DFT results

Q: What does HSE06 give for hafnium replacing titanium in Zr₃TiN in #166 (1 in 7)?
A: The N(E) within ~0.4 eV of EF is 0.727 states/eV per atom.